Simulation summary

According to DFT-r2SCAN, Ac₄Fe₄NiGe₇ [Cm] has a shear modulus G of 48 GPa and a Young's modulus (Y) of 119 GPa.

According to DFT-r2SCAN, BaFe₂S₄ [I422] has a shear modulus G of 20 GPa and a Young's modulus (Y) of 50 GPa.

According to r²SCAN+rVV10, SbAsTe₂Se [Pnma] has a shear modulus G of 12 GPa and a Young's modulus (Y) of 30 GPa.

According to DFT-r2SCAN, Ba3(AsO4)2 [R-3m] has a shear modulus G of 36 GPa and a Young's modulus (Y) of 94 GPa.

According to DFT-PBEsol, Nb33B6N14 [P321] has a shear modulus G of 136.9 GPa and a Young's modulus (Y) of 351 GPa.

At the r²SCAN+U level, Ca₄MgFe₈O₁₇ [C2] shows a shear modulus G of 61 GPa and a Young's modulus (Y) of 160 GPa.

At the DFT-r2SCAN level, Heusler Fe₂VSi shows a shear modulus G of 132 GPa and a Young's modulus (Y) of 326 GPa.

According to DFT-r2SCAN, NiCoAlO4 [I-42d] has a shear modulus G of 104 GPa and a Young's modulus (Y) of 272 GPa.

According to r²SCAN+U, Na2Li4Co2O5 [Pmn21] has a shear modulus G of 30 GPa and a Young's modulus (Y) of 79 GPa.

According to DFT-r2SCAN, Ca4CoN4 [I4/m] has a shear modulus G of 37 GPa and a Young's modulus (Y) of 95 GPa.

According to DFT-r2SCAN, FeNi₃Al₂ [P3̄m1] has a shear modulus G of 46.2 GPa and a Young's modulus (Y) of 128 GPa.

At the DFT-r2SCAN level, Sb₂O₅ [C2/c] shows a shear modulus G of 89 GPa and a Young's modulus (Y) of 224 GPa.

According to r²SCAN+U, NiBO₂ [I4̄2d] has a shear modulus G of 102 GPa and a Young's modulus (Y) of 266 GPa.

According to DFT-r2SCAN, PbTiO₃ [P2/c] has a shear modulus G of 25 GPa and a Young's modulus (Y) of 65 GPa. In the lab, PbTiO3 (P4mm) shows a Young's modulus of 81 GPa (298 K).

At the r²SCAN+U+rVV10 level, LiMnSBr [Pmn2₁] shows a shear modulus G of 11 GPa and a Young's modulus (Y) of 31 GPa.

According to r²SCAN+rVV10, Ba2OSe [Pmmn] has a shear modulus G of 17 GPa and a Young's modulus (Y) of 45 GPa.

According to r²SCAN+U, CuCdO₂ [P2/c] has a shear modulus G of 48 GPa and a Young's modulus (Y) of 129 GPa.

According to DFT-r2SCAN, Ag₅(HF₂)₂F₈ [C2/m] has a shear modulus G of 17 GPa and a Young's modulus (Y) of 44 GPa.

At the DFT-r2SCAN level, Fe₂Co₄NiBe [P4/mmm] shows a shear modulus G of 104 GPa and a Young's modulus (Y) of 266 GPa.

According to DFT-r2SCAN, Ti₄CrC₅ [I4/m] has a shear modulus G of 179 GPa and a Young's modulus (Y) of 435 GPa.

At the DFT-r2SCAN level, Ti₉Mo₃Al₄ [Pm3̄m] shows a shear modulus G of 58.9 GPa and a Young's modulus (Y) of 156 GPa.

At the r²SCAN+rVV10 level, Be₂Sn₂As₃P [C2] shows a shear modulus G of 49 GPa and a Young's modulus (Y) of 120 GPa.

According to DFT-r2SCAN, Ir₄CuIn₄ [Imm2] has a shear modulus G of 45 GPa and a Young's modulus (Y) of 123 GPa.

According to r²SCAN+U, Fe₂O₃ [Imma] has a shear modulus G of 65 GPa and a Young's modulus (Y) of 173 GPa. As measured, Fe2O3 (hematite, R-3c) has a shear modulus of 92.8 GPa (isotropic mean value for mineral) and a Young's modulus of 200 GPa (approximate).

According to DFT-r2SCAN, ScMnFe [Cmcm] has a shear modulus G of 54 GPa and a Young's modulus (Y) of 129 GPa.

According to DFT-r2SCAN, SrLaFeRuO₆ [P2₁] has a shear modulus G of 74 GPa and a Young's modulus (Y) of 196 GPa.

According to DFT-PBEsol, CoCu [P3̄m1] has a shear modulus G of 82 GPa and a Young's modulus (Y) of 217 GPa.

According to DFT-r2SCAN, Hf₉Zn₇ [Pm3̄m] has a shear modulus G of 47 GPa and a Young's modulus (Y) of 124 GPa.

According to r²SCAN+U+rVV10, Mn(SO₄)₂ [P3̄] has a shear modulus G of 37 GPa and a Young's modulus (Y) of 83 GPa.

At the r²SCAN+rVV10 level, InSnTe [R3̄m] shows a shear modulus G of 15 GPa and a Young's modulus (Y) of 38 GPa.

According to r²SCAN+rVV10, GeS2 [Cc] has a shear modulus G of 11 GPa and a Young's modulus (Y) of 27 GPa. In the lab, GeS2 (amorphous) shows a shear modulus of 8.9 GPa and a Young's modulus of 20 GPa.

According to DFT-r2SCAN, LiMnPo₂ [Pnnm] has a shear modulus G of 17 GPa and a Young's modulus (Y) of 43 GPa.